trigonal BaLi<sub>2</sub>MgO<sub>8</sub>P<sub>2</sub> [P-3], substitutional Ge on the P site, 1 in 6 by DFT (PBEsol) -> lattice constant a 5.078 Å, lattice constant c 7.090 Å, mean distance from the doped site to its 4 nearest neighbours 1.758 Å, change in volume per atom 1.898 %
SeSnTe, substitutional As on the Se site in a sheet, 14.3% As by r2SCAN meta-GGA -> density of states within about 0.4 eV of the Fermi level 0.315 states/eV per atom